Computed values

According to r2SCAN, Ba2NiPd3Sb4 (P-4m2) has a reflectivity (450 nm) of 33 %, a reflectivity (550 nm) of 37 %, a reflectivity (633 nm) of 49 % and a reflectivity (650 nm) of 51 %.

According to r2SCAN, Ta4AuC2S (P-6m2) has a reflectivity (450 nm) of 49 %, a reflectivity (550 nm) of 55 %, a reflectivity (633 nm) of 59 % and a reflectivity (650 nm) of 61 %.

At the r2SCAN level, Pt2AuZn3 (P4/mmm) shows a reflectivity (450 nm) of 49 %, a reflectivity (550 nm) of 59 %, a reflectivity (633 nm) of 70 % and a reflectivity (650 nm) of 72 %.

At the r2SCAN level, YCoSi2 (Cmcm) shows a reflectivity (450 nm) of 40 %, a reflectivity (550 nm) of 39 %, a reflectivity (633 nm) of 42 % and a reflectivity (650 nm) of 44 %.

According to r2SCAN+rVV10, Sr4CaY3Te8 (R-3m, no. 166) has a reflectivity (450 nm) of 20 %, a reflectivity (550 nm) of 14 %, a reflectivity (633 nm) of 10 % and a reflectivity (650 nm) of 10 %.

According to r2SCAN, Y5PtAg4 (P4/mmm, no. 123) has a reflectivity (450 nm) of 33 %, a reflectivity (550 nm) of 40 %, a reflectivity (633 nm) of 52 % and a reflectivity (650 nm) of 56 %.

According to r2SCAN, MgNiRuP2 (I-4m2, no. 119) has a reflectivity (450 nm) of 40 %, a reflectivity (550 nm) of 45 %, a reflectivity (633 nm) of 54 % and a reflectivity (650 nm) of 56 %.

According to r2SCAN, ErZn3 (Pnma, no. 62) has a reflectivity (450 nm) of 55 %, a reflectivity (550 nm) of 55 %, a reflectivity (633 nm) of 57 % and a reflectivity (650 nm) of 58 %.

According to r2SCAN, Y4Ir2Ga (R-3m, no. 166) has a reflectivity (450 nm) of 37 %, a reflectivity (550 nm) of 43 %, a reflectivity (633 nm) of 44 % and a reflectivity (650 nm) of 46 %.

At the r2SCAN level, Pt2MnIn (I4/mmm, no. 139) shows a reflectivity (450 nm) of 48 %, a reflectivity (550 nm) of 51 %, a reflectivity (633 nm) of 54 % and a reflectivity (650 nm) of 55 %.

According to r2SCAN, Zr5Sn2Ge2 (Cmce, no. 64) has a reflectivity (450 nm) of 43 %, a reflectivity (550 nm) of 45 %, a reflectivity (633 nm) of 46 % and a reflectivity (650 nm) of 46 %.

According to r2SCAN, HoCo2Ge2 (I4/mmm, no. 139) has a reflectivity (450 nm) of 43 %, a reflectivity (550 nm) of 41 %, a reflectivity (633 nm) of 45 % and a reflectivity (650 nm) of 45 %.